Simulation summary

Formula & System & Theory & Remark & ν̃_harm [1/cm] & Harmonic wavenumber ν̃ of the deuterated analogue (D instead of H) [1/cm] \\
\hline
(101) surface of α-cristobalite SiO$_{2}$ with 4.9 Q³ silanols/nm² & band of the bend of OH bonded to Si (one mode per cell) at the reacting site before the step Hf-O-H* + InMe3 → Hf-O-InMe2* + CH4 (earlier: HfCl4 binds at O-H and loses Cl as HCl, then H2O replaces the grafted group's Cl with OH, releasing HCl (three times)), simulation cell of 1.6 nm² & r2SCAN+rVV10 & such values missed their lab check in r2SCAN+rVV10 & 1087 & 808 \\